First-principles data

Formula  Symmetry  Functional  Calculated band gap [eV]
Ti<sub>4</sub>PdAu  P4/mmm  HSE06  0.0